Calculated properties

formula  space group  system  theory  relative energy ΔE<sub>PBEsol</sub> referenced to the lower-energy structure reported for the trial [meV atom⁻¹]
D03 Fe3Ga  Fm-3m  compare: structure  PBEsol against the same structure relaxed again  18
cubic Li<sub>3</sub>Sb  -  compare: structure  PBEsol against the same structure relaxed again  -13
BaSO<sub>4</sub>  P6<sub>2</sub>22  compare: structure  PBEsol against the same structure relaxed again  39